AM05 run on orthorhombic ordered MgS0.2Se0.8 in Immm, substitutional Sb on the S site (SbS), 1-in-7 replacement finished: total spin magnetic moment of the cell = 1.002 μB, maximum local spin moment = 0.230 μB
r2SCAN+rVV10 run on cubic CoIrSiTi in F-43m, substitutional Mg on the Ti site (MgTi), 25% Mg doping (remark: not the ground state) finished: total spin magnetic moment of the cell = 6 μB, maximum local spin moment = 1.436 μB